Compound & Space group & Case & Functional & Remark & Result \\
\hline
alpha-germanium & - & H in an interstitial position neighboring C on a lattice site ($\mathrm{H_{i}}$–$\mathrm{C_{Ge}}$), at the measured lattice, charge 0, spin 1/2, about C3v symmetry, nucleus: Ge with 4 Ge at 2.44 to 2.45 Å, 7.74 Å from the atom with the most spin, mean of 3 alike & HSE06 & - & local spin population from Voronoi analysis 0.008 electrons; site-projected net spin of s character (PAW sphere) 0.001 electrons; site-projected net spin of p character (PAW sphere) 0.003 electrons \\
protolytic elimination of CH$_4$ from Ga(CH$_3$)F$_2$ + HF to form GaF$_3$ in the gas phase & - & - & transition-state theory with Eckart tunneling on CCSD(T)//ωB97X-D3(BJ) & the same calculation in ωB97M-V missed its lab check on rates; its basis overbinds saddles with such heavy atoms, so the barrier is probably too low & log₁₀ of the rate coefficient in cm³ molecule⁻¹ s⁻¹ at 100 °C in the high-pressure limit -21.1; log₁₀ of the rate coefficient in cm³ molecule⁻¹ s⁻¹ at 200 °C in the high-pressure limit -19.5; log₁₀ of the rate coefficient in cm³ molecule⁻¹ s⁻¹ at 300 °C in the high-pressure limit -18.3; log₁₀ of the rate coefficient in cm³ molecule⁻¹ s⁻¹ at 400 °C in the high-pressure limit -17.5 \\
one substitutional bromine atom on the titanium sublattice 2.8 Å beneath the Si/Ti-terminated (131) facet of TiSi$_2$ in the C54 structure & - & axes a < b < c, Br relaxes off the site & rev-vdW-DF2 & this method missed its lab check on pure metals; a host atom moved far off its site; metastable, as a structure with a displaced host atom lies over 1 eV lower & substitution energy of Br for Ti (Br referenced to gas-phase HBr minus ½ H$_2$, Ti to solid Ti) 4.98 eV \\
the gas-phase ion-pair formation e⁻ + VH(NHMe)3 → VH(NHMe)2⁻ + NHMe⁺ (rearranged) + e⁻ & - & - & PBE0-D3(BJ)//ωB97X-D3(BJ) & not checked against measurements & minimum energy thermochemically required for the reaction at 0 K 8.45 eV \\
gas-phase oxidative addition MoCp2 + N2H4 → Mo(NH2)2Cp2 & - & - & ωB97M-V//ωB97X-D3(BJ) & this method missed its lab check on transition metals' reaction enthalpies & enthalpy change of the reaction at 298 K -151.7 kJ/mol; ΔG of reaction at 100 °C and 1 bar -81.6 kJ/mol; ΔG of reaction at 200 °C and 1 bar -63.9 kJ/mol; ΔG of reaction at 300 °C and 1 bar -46.7 kJ/mol; ΔG of reaction at 400 °C and 1 bar -29.9 kJ/mol \\
sphalerite (zinc sulfide) & - & Co on the Zn site ($\mathrm{Co_{Zn}}$), net spin 3 μB at charge 0 and 2 μB at charge -1 & HSE06 & such energies were too low in their lab check & E$_{em}$^vert (e⁻ capture, initial q = 0) 0.09 eV; Franck-Condon photoionization energy for electron release from charge -1 0.63 eV; vertical emission energy for radiative hole capture at charge state -1 2.75 eV; vertical optical transition energy for hole ionization at q = 0 3.29 eV \\
C (carbon) & Fd-3m & N on a lattice site neighboring Al on a lattice site ($\mathrm{N_{C}}$–$\mathrm{Al_{C}}$), in its lowest form at each charge & HSE06 & a charge isn't stable at this strain & charge transition level ε(+1/0) relative to the VBM at -2% biaxial strain in the (001) plane, most favorable defect orientation -0.030 eV; charge transition level ε(+1/0) relative to the VBM at +2% biaxial strain in the (001) plane, most favorable defect orientation -0.145 eV; (+1/0) charge transition level above the VBM at +1% strain under uniaxial stress along [110], most favorable defect orientation -0.013 eV \\
adsorbate-free β-Si$_3$N$_4$(0001) surface & - & band of the rock of CH3 bonded to Si (the highest in wavenumber of 3 such; one mode per cell) at the reacting site after the step SiMe3(NMe2) → SiMe3* + NMe2*, 1.5 nm² cell & r2SCAN+rVV10 & the product may have lower forms & contribution of the assigned motion to the band 75 % \\
amorphous indium-zinc oxide (1:5 In:Zn) & - & 60 Zn atoms, defect-free, quenched sample 4 & HSE06 on r2SCAN geometries & such values missed their lab check; a learned potential made the glass & average absolute nuclear quadrupole coupling constant C_Q of ⁶⁷Zn across all sites 20.6 MHz; mean absolute value of C_Q (e²qQ/h) for ⁶⁷Zn in the 50 ZnO4 polyhedra 21.1 MHz; mean absolute value of C_Q (e²qQ/h) for ⁶⁷Zn in the 9 ZnO5 polyhedra 14.0 MHz \\
O vacancy with added NH near the interface of amorphous SiO$_2$ on amorphous InGaZnO$_4$ & - & 1.6 Å into the amorphous SiO2 from interface 1 & TASK & one site in one model; one charge is only metastable; the passivant doesn't stay bonded at the defect; the same calculation in HSE06 missed its lab check & (+2/+1) charge transition level above the a-InGaZnO$_4$ VBM -0.74 eV; (+2/0) charge transition level above the a-InGaZnO$_4$ VBM -1.00 eV; (+1/0) charge transition level above the a-InGaZnO$_4$ VBM -1.25 eV \\
Zn$_4$SeS$_3$ & P-43m & Sb on the S site ($\mathrm{Sb_{S}}$), an ordered alloy & r2SCAN with HSE06 band edges & a charge may not be stable; may be too deep; the host's gap may be too narrow; this method missed its lab check & ε(2+/+) − E$_v$ 0.14 eV; E$_c$ − ε(2+/+) 2.89 eV \\
reaction Mo((CH3)3CN)2* → Mo((CH3)3CN)* + (CH3)3CN* on Mo/N-terminated β-Mo2N(001) & - & - & rev-vdW-DF2 & - & d(Mo–N) at the transition state for the bond being cleaved 2.80 Å; ν‡ (magnitude of the imaginary frequency, fixed slab) 84 cm-1; net Bader charge of the adsorbate at the transition state -1.09 e; ZPE correction to the forward barrier -0.03 eV \\
4H-SiC & P63mc & Hg on Si's site, 4H polytype, charge -1, spin 1/2, on the hexagonal site of Si, about C1 symmetry, nucleus: Hg with 4 C at 2.15 to 2.22 Å, part of the defect, 2.22 Å from the atom with the most spin & PBEsol on HSE06 geometries & the isotropic part lacks core polarization & isotropic ¹⁹⁹Hg hyperfine coupling a -308 MHz; anisotropic ¹⁹⁹Hg hyperfine constant b (A∥ = a + 2b) 157 MHz \\
pristine aluminum (111) substrate & - & Mo atom (in C6MoO5; bonded to 6 C) of reacted Mo(CO)6 (split into C6MoO5 (on Al) and O (on Al)), coverage 0.91 per nm² & r2SCAN ΔSCF on r2SCAN+rVV10 geometries & not checked against measurements; other products may be lower; less sure for a transition metal in a compound & vacuum-referenced Mo 3d5/2 binding-energy shift from Mo bonded to 6 C in gas-phase molybdenum hexacarbonyl (using the adsorbate-free surface's work function) -2.80 eV; initial-state part of the Mo 3d5/2 shift (relative to Mo bonded to 6 C in gaseous hexacarbonylmolybdenum, after adding the adsorbate-free surface's work function) -0.84 eV; final-state (screening) part of the Mo 3d5/2 shift (relative to Mo bonded to 6 C in gaseous hexacarbonylmolybdenum, after adding the adsorbate-free surface's work function) -1.96 eV \\
amorphous Ga-Zn oxide (Ga:Zn = 1:1) & - & Ga atom (bonded to 5 O; 2.64 Å from the defect) at an O vacancy holding one H (charge -1; as H on metal; the missing O was bonded to 2 Ga and 1 Zn; nearest metals Ga at 1.2 Å, Ga at 1.7 Å, Zn at 2.7 Å, Ga at 3.5 Å and Zn at 3.6 Å) & LAK on r2SCAN geometries & such values missed their lab check; a learned potential made the glass; metals trap two of the electrons & nuclear quadrupole coupling constant C_Q of ⁷¹Ga -22.8 MHz \\
silyl-transfer reaction In(CH$_3$)$_3$ + Si$_2$Cl$_6$ → In(SiCl$_3$)(CH$_3$)$_2$ + SiCl$_3$CH$_3$ in the gas phase & - & - & r2SCAN-D4//ωB97X-D3(BJ) & not checked against measurements; a lower saddle may exist & singlet TS enthalpy at 298 K with respect to the isolated reactants (step 2 of 2) 38.8 kJ/mol \\
hydroxylated monoclinic HfO2(001), with 7.6 bridging OH per nm² & - & etch step *Hf + *OH + HF(g) + NH3(g) → *Hf-F + H2O(g) + NH3(g) (HF turning OH into H2O, with NH3 as the proton's relay), 1.06 nm² cell & r2SCAN+rVV10 & not checked against measurements & combined adsorption energy of the two reactant molecules before reaction (negative = exothermic) -1.28 eV; ΔE (separated reactants → separated products) 0.49 eV; E$_{rxn}$ at the best site found, isolated reactants to isolated products -0.47 eV \\
wurtzite aluminum nitride & P6$_3$mc & N-site vacancy neighboring Zn on the Al site ($\mathrm{V_{N}}$–$\mathrm{Zn_{Al}}$), net spin 0 μB at charge +2 and 1 μB at charge +1 & DD-r2SCAN & such values missed their lab check & emission FWHM at 0 K for electron capture in charge state +2 0.55 eV \\
α-quartz SiO2(0001) with 9.7 geminal silanols per nm² & - & reaction O-H* + WF6 → O-WF5* + HF (first ligand exchange), 1.44 nm² cell & transition-state theory on r2SCAN+rVV10 & this method missed its lab check on barriers; a lower path may exist & log10 of the gas-surface reaction rate per available site (s⁻¹) at a reactant partial pressure of 1 Torr and 100 °C -5.5; log10 of the gas-surface reaction rate per available site (s⁻¹) at a reactant partial pressure of 1 Torr and 200 °C -4.3; log10 of the gas-surface reaction rate per available site (s⁻¹) at a reactant partial pressure of 1 Torr and 300 °C -3.5; log10 of the gas-surface reaction rate per available site (s⁻¹) at a reactant partial pressure of 1 Torr and 400 °C -2.9; base-10 log of the elementary-step rate constant, in s⁻¹, from the adsorbed initial state at 100 °C 1.3; base-10 log of the elementary-step rate constant, in s⁻¹, from the adsorbed initial state at 200 °C 3.3 \\
amorphous In-Ga oxide (In:Ga = 1:5) & - & O atom (bonded to 2 In and 1 Ga at 1.85 to 2.27 Å), defect-free, quenched sample 3 & HSE06 on r2SCAN geometries & such values missed their lab check; a learned potential made the glass & C_Q(¹⁷O) 5.04 MHz \\
reaction Zr(CH3O)(MeCp)2(CH3)* + H* → Zr(CH3O)(MeCp)2* + CH4* on Al-terminated D023-ZrAl3(110) & - & - & optB88-vdW//rev-vdW-DF2 & this method puts whole depositions too far uphill & reaction energy at infinite separation of the adsorbed species -0.81 eV \\
MgZn$_3$Se$_4$ & P-43m & Gd on the Mg site ($\mathrm{Gd_{Mg}}$), an ordered alloy & DD-RSH-CAM & this method missed its lab check & highest stable defect charge state 1 e; lowest stable charge state q 0.00 e \\
hydroxyl-terminated α-Al$_2$O$_3$(0001) (15.3 μ-OH/nm²) & - & band of the O-H stretch of hydrogen-bonded OH bonded to two Al (the higher in wavenumber of 2 such; one mode per cell) at the reacting site before the step O-SiMe3* + TiCl4 → O-TiCl3* + SiMe3Cl (earlier: SiMe3(NMe2) binds at O-H and loses NMe2 as HNMe2), 1.4 nm² cell & PBEsol & not checked against measurements; rough, from few k-points & total in-plane IR intensity per cell (both components added) 81 km/mol \\
initially bare anatase TiO$_2$(001) surface at an adsorbed HBr coverage of 0.8 nm⁻² & - & 1.28 nm² cell & r2SCAN+rVV10 & a rebuilt layer, which a real surface needn't reach; from a provisional projection; the starting surface has a lower form & mean ICOHP of the intact Ti–O back bonds before modification, for surface Ti bonded to 1 Br of the added atoms -4.56 eV; average Ti-O back-bond ICOHP after surface modification (unbroken bonds, surface Ti with 1 added Br) -5.51 eV \\